crystal  symmetry  case  functional  remark  result  observed
Sc₄P₃Bi  Pm3̄m, no. 221  -  SOGGA11  -  calculated band gap 0.00 eV  -
Ta-Cr-Os compound Ta₂CrOs  P4/mmm, no. 123  -  HSE06  -  bulk modulus 281 GPa  -
Fe₂WCSn  P4/mmm, no. 123  biaxially strained by +2% in the (001) plane  r2SCAN+rVV10  -  volume 13.4 Å³ per atom  -
LaAuZn2Si  Imm2  -1.2% uniaxial strain along [100]  r2SCAN  -  volume 19.3 Å³ per atom  -
iridium ruthenium oxide (IrRuO₃)  Pm3̄m, no. 221  -  revTPSS  doubtful  reflectance at 589 nm 76.54 %; refractive index at 589 nm 0.885; extinction coefficient at 589 nm 3.397; refractive index at 193 nm 2.082; extinction coefficient at 193 nm 1.644  -
cesium strontium bismuth oxide (CsSr₂BiO₅)  Immm, no. 71  -  LAK  -  mean electron effective mass 0.56 electron masses  -
WSi2  Pnma  -  PBEsol  -  reflectance at 589 nm 45.93 %; refractive index at 589 nm 5.007; extinction coefficient at 589 nm 0.980; refractive index at 193 nm 2.462; extinction coefficient at 193 nm 3.819  WSi2 (C11b, I4/mmm): refractive index = 3.369 (single crystal, at 400 nm, along c, reflectivity and ellipsometry)
Ag2CrGaO4  C2/m  -  vdW-DF2  -  mean electron effective mass 0.62 electron masses  -
SrB₂PbSe₆  R3̄, no. 148  -  HSE06  -  calculated band gap 0.44 eV  -
thiourea (thiocarbamide)  Pnma, no. 62  under an applied pressure of 4.5 GPa  r2SCAN+D4  -  calculated band gap 3.35 eV  -
gallium aluminum nitride (GaAlN₂)  Cm, no. 8  -  GLLB-SC  -  hole mass (harmonic mean over directions) 0.678 m_e  -
Cd-Zn compound CdZn₇  Fm3̄m, no. 225  -  GAM  -  formation energy 0.05 eV per atom  -